1. BiSbTe3 (space group R3m): DFT-LDA shear modulus (Hill average) 25.77 GPa, Young's modulus (Hill average) 64.15 GPa, elastic constant C11 83.47 GPa, elastic constant C12 21.40 GPa, elastic constant C13 29.58 GPa, elastic constant C33 53.55 GPa
2. Zn10SSe8Te (space group Cm): PET-MAD-S 1.6 (machine-learned potential) shear modulus (Hill average) 29.69 GPa, Young's modulus (Hill average) 76.48 GPa, Poisson's ratio (Hill average) 0.288, longitudinal speed of sound in a polycrystal 4.364 km/s, transverse speed of sound in a polycrystal 2.382 km/s, elastic Debye temperature 278.4 K